tetragonal Al1 Bi1 Pt2 Zr2 in I-42d, at a temperature of 600 K by r2SCAN -> median free path (heat carriers) 60 nm, median speed (heat carriers) 2.3 km/s, median lifetime (heat carriers) 21 ps
orthorhombic ordered Ba0.5Sr1.5Sn in Pmc2_1 by r2SCAN -> elastic constant (C44) 15.5 GPa, elastic constant (C55) 22.4 GPa, elastic constant (C66) 15.9 GPa
trigonal Ba3 Ge6 N2 O12 in P-3, at a temperature of 600 K by r2SCAN -> frequency below which heat is carried (50%) 41 cm-1, frequency below which heat is carried (90%) 294 cm-1
rhombohedral O2 Rb1 Tm1 in R-3m by r2SCAN -> static dielectric constant 13.9